DFT-PBEsol run on tetragonal AlI4Na in I-4 finished: E_form = -1.05 eV per atom